First-principles data

At the r2SCAN level, monoclinic ordered Ga0.8Al0.2As0.2Sb0.8 in Cm (remark: doubtful: the k-mesh, or the interpolation on it, may be too coarse) shows a lattice parameter a of 7.399 Å and a length of lattice vector b of 4.309 Å.